Calculated properties

## Sn3Ni4Sb in Pmm2
DFT (r2SCAN) results
Ni–Ni nearest-neighbor distance: 2.50 Å
distance between the nearest nickel and antimony atoms: 2.58 Å
distance between the nearest nickel and tin atoms: 2.59 Å

## Ir5CoHf6 in P2/m
DFT (r2SCAN) results
heat of formation: -0.9 eV atom⁻¹

## MoRuSi in Pnma
DFT (r2SCAN) results
Fermi-level density of states: 0.50 per eV per atom

## Co3MgP2 in C2/m
DFT (r2SCAN) results
resistivity × MFP, worst axis: 102 ×10⁻¹⁶ Ω m²

## OsRbCl6 in R-3m
r2SCAN+rVV10 results
mean Os spin magnetic moment including the spin polarization it induces: 3 Bohr magnetons

## Cs3IBr2 in P-3m1
r2SCAN shifted to the HSE06 gap+SOC results
refractive index perpendicular to the c axis at 589 nm: 1.68
index of refraction for c-polarized light (589 nm): 1.69

## InZn2Y2 in P4/mbm
DFT (r2SCAN) results
single-crystal elastic constant C11: 120 GPa
single-crystal elastic constant C12: 26.8 GPa
single-crystal elastic constant C13: 63.6 GPa
single-crystal elastic constant C33: 81.0 GPa
single-crystal elastic constant C44: 54.9 GPa
single-crystal elastic constant C66: 45.1 GPa

## Al5IrZr in P4/mmm
DFT (r2SCAN) results
single-crystal elastic constant C11: 252 GPa
single-crystal elastic constant C12: 47.7 GPa
single-crystal elastic constant C13: 74.5 GPa
single-crystal elastic constant C33: 249 GPa
single-crystal elastic constant C44: 76.6 GPa
single-crystal elastic constant C66: 62.1 GPa

## Ni5Mn3 in Cmmm
DFT (r2SCAN) results
unscreened Drude ħω_p: 3.76 eV
smallest eigenvalue of the unscreened plasma frequency tensor: 3.46 eV
lowest plasmon energy ħω_pl: 11.43 eV
solar absorptance of an opaque sample: 37 %
T_vis of a 10 nm film: 11 %
hyperbolic window width: 0.00 eV

## Al4Zn2Sr in Cmmm
DFT (r2SCAN) results
principal EFG component V_zz at the Sr site: 1.38 ×10²¹ V/m²
asymmetry parameter of the electric field gradient at Sr: 0.61
unsigned quadrupole coupling constant (QCC) of Sr: 10.2 MHz
highest pure quadrupole resonance frequency of strontium: 1.64 MHz
principal EFG component V_zz at the Zn site: -1.09 ×10²¹ V/m²
asymmetry parameter of the electric field gradient at Zn: 0.62

## Rh3MoTi4 in I4/mmm
DFT (r2SCAN) results
L*: 82
CIE a*: -3
b*: 1
chroma C*: 3

## MnCoAs2 in Pnnm
DFT (r2SCAN) results
heat of formation: -0.3 eV atom⁻¹

## GaScCa in P4/nmm
DFT (r2SCAN) results
L*: 73
CIE a*: 3
b*: -5
chroma C*: 6

## Laves phase Ni3Ti2Si
DFT (r2SCAN) results
resistivity × MFP, worst axis: 15.7 ×10⁻¹⁶ Ω m²
current spin polarisation P: -16 %

## Pd5NiMn4 in C2/m
DFT (r2SCAN) results
Fermi-level density of states: 0.37 per eV per atom

## Al2Ni2Ba in P4/nmm
DFT (r2SCAN) results
⟨V_Bader⟩(Ba): 26.5 Å³
⟨V_Bader⟩(Ni): 24.8 Å³
⟨V_Bader⟩(Al): 12.7 Å³

## Ta10Ge6C in P-31m
DFT (r2SCAN) results
Fermi-level density of states: 0.48 per eV per atom

## TaNa3SeS3 in R3m
r2SCAN+rVV10 results
computed lowest direct bandgap including spin-orbit interaction: 3.47 eV

## Ga2Ni5Sb in I4/mmm
DFT (r2SCAN) results
volume per atom: 12 Å3/atom

## C16H16BClFeO3 in P-1
r2SCAN+rVV10 results
distance between the nearest hydrogen and carbon atoms: 1.08 Å
distance between the nearest carbon and oxygen atoms: 1.15 Å
distance between the nearest boron and oxygen atoms: 1.36 Å
C–C nearest-neighbor distance: 1.39 Å
distance between the nearest iron and carbon atoms: 1.73 Å
distance between the nearest boron and chlorine atoms: 1.82 Å

## SnAlPt5 in P4/mmm
DFT (r2SCAN) results
n(Sn 5p) per atom summed over filled states: 2.7
occupied Sn 5p band centre relative to E_F: -3.69 eV

## ZrHSeCl in R3m
r2SCAN+rVV10 shifted to the HSE06 gap results
optical absorption edge at 1 μm⁻¹ (direct transitions only): 2.84 eV
computed absorption onset energy minus bandgap: 0.20 eV
optical absorption edge at 10 μm⁻¹ (direct transitions only): 2.86 eV
α_dir(589 nm): 0.00 per μm
ideal solar conversion efficiency of a 0.5 micron thick PV cell without phonon-assisted absorption: 6.0 %

## GaPTeSe3 in P1
DFT (r2SCAN) results
E_g (r2SCAN, no SOC): 1.10 eV

## Sr2Ag6ZnIn in C2/m
DFT (r2SCAN) results
unscreened Drude ħω_p: 4.13 eV
smallest eigenvalue of the unscreened plasma frequency tensor: 3.30 eV
lowest plasmon energy ħω_pl: 8.00 eV
LSPR quality factor −ε′/ε″ (λ = 633 nm): 1.0
solar absorptance of an opaque sample: 25 %
T_vis of a 10 nm film: 37 %